Computed values

Na on Mg's site next to Na on Mg's site in MgO (Fm-3m) (charge 0, spin 1, about D2h symmetry, nucleus: Mg with 6 O at 2.07 to 2.19 Å, 2.19 Å from the atom with the most spin, mean of 4 alike) was studied in r2SCAN on HSE06 geometries (remark: HSE06, which gave the structure, may spread the hole too far; the isotropic part lacks core polarization), where its ²⁵Mg isotropic hyperfine coupling constant equals 1.03 MHz and its axial component b of the ²⁵Mg hyperfine tensor (A_∥ = A_iso + 2b) equals -0.06 MHz.